First-principles data

crystal, symmetry, theory, result
SrCa2Pd, Cmcm, r2SCAN, reflectivity at 450 nm 47 %; reflectivity at 550 nm 64 %; reflectivity at 633 nm 70 %; reflectivity at 650 nm 70 %
tetragonal Ca2Pd4Ge3Si, P-4m2, r2SCAN, hyperbolic window width 0.00 eV; interband ε2 averaged over 800–2500 nm 39